Computed values

1. Ti5Si3 (P63/mcm), dissolved Ag, rich limits set by the pure elements or spontaneous vacancies, ignoring other compounds: PBEsol on r2SCAN geometries (remark: the same calculation in r2SCAN missed its lab check) activation energy for Ti-vacancy-mediated diffusion at equilibrium under Ti-rich conditions, referenced to the most stable site 6.61 eV, equilibrium activation energy for diffusion by the Ti vacancy mechanism, relative to its most stable site (Si-rich limit) 4.19 eV
2. TiC (Fm-3m), dissolved Si, rich limits set by the pure elements or spontaneous vacancies, ignoring other compounds: RPBE on r2SCAN geometries (remark: the same calculation in r2SCAN missed its lab check; this route is in doubt) activation energy for Ti-vacancy-mediated diffusion at equilibrium under Ti-rich conditions, referenced to the most stable site 8.11 eV, equilibrium activation energy for diffusion by the Ti vacancy mechanism, relative to its most stable site (C-rich limit) 7.35 eV
3. Ti₂N (dititanium nitride) (P4₂/mnm), Li solute, element-rich limits at μ_i = μ_i(pure element) or where a vacancy formation energy reaches zero, other compounds neglected: PBEsol on r2SCAN geometries (remark: the same calculation in r2SCAN missed its lab check) activation energy for Ti-vacancy-mediated diffusion at equilibrium under Ti-rich conditions, referenced to the most stable site 6.13 eV, equilibrium activation energy for diffusion by the Ti vacancy mechanism, relative to its most stable site (N-rich limit) 3.92 eV
4. TiSi₂ (titanium disilicide) (Fddd), Mo solute, element-rich limits at μ_i = μ_i(pure element) or where a vacancy formation energy reaches zero, other compounds neglected: r2SCAN (remark: this method missed its lab check) activation energy for Ti-vacancy-mediated diffusion at equilibrium under Ti-rich conditions, referenced to the most stable site 9.28 eV, equilibrium activation energy for diffusion by the Ti vacancy mechanism, relative to its most stable site (Si-rich limit) 7.69 eV
5. TiB2 (P6/mmm), dissolved Ag, rich limits set by the pure elements or spontaneous vacancies, ignoring other compounds: RPBE on r2SCAN geometries (remark: the same calculation in r2SCAN missed its lab check; may not be converged with the cell's size; this route is in doubt) activation energy for Ti-vacancy-mediated diffusion at equilibrium under Ti-rich conditions, referenced to the most stable site 10.64 eV, equilibrium activation energy for diffusion by the Ti vacancy mechanism, relative to its most stable site (B-rich limit) 6.65 eV
6. TiN (titanium(III) nitride) (Fm3̄m), Ru solute, element-rich limits at μ_i = μ_i(pure element) or where a vacancy formation energy reaches zero, other compounds neglected: r2SCAN (remark: this method missed its lab check) activation energy for Ti-vacancy-mediated diffusion at equilibrium under Ti-rich conditions, referenced to the most stable site 5.55 eV, equilibrium activation energy for diffusion by the N vacancy mechanism, relative to its most stable site (Ti-rich limit) 4.00 eV, equilibrium activation energy for diffusion by the Ti vacancy mechanism, relative to its most stable site (N-rich limit) 3.34 eV, activation energy for N-vacancy-mediated diffusion at equilibrium under N-rich conditions, referenced to the most stable site 10.64 eV
7. RuTi (Pm3̄m), W solute, element-rich limits at μ_i = μ_i(pure element) or where a vacancy formation energy reaches zero, other compounds neglected: r2SCAN (remark: this method missed its lab check) equilibrium activation energy for diffusion by the Ti vacancy mechanism, relative to its most stable site (Ru-rich limit) 5.64 eV, activation energy for Ti-vacancy-mediated diffusion at equilibrium under Ti-rich conditions, referenced to the most stable site 9.39 eV